r2SCAN+rVV10 gives the (210) facet of thorium thallium carbide Th3TlC [Pm-3m, #221] a work function Φ of 3.1 eV.
HSE06 gives Ba3In2As4O16 [P2_1/c, #14] a computed E_g^dir of 5.01 eV, a computed E_g (with SOC) of 5.01 eV, a calculated density of 5.23 g cm⁻³ and a decomposition energy ΔE_d (compound minus competing phases) of -21 meV/atom.
G0W0@r2SCAN predicts that CoSb2-type IrN2 has a quasi-particle gap from single-shot GW of 0.95 eV.
r2SCAN+rVV10 gives Ga4GeSb2Se [I-4, #82] a bulk modulus B_0 of 58 GPa.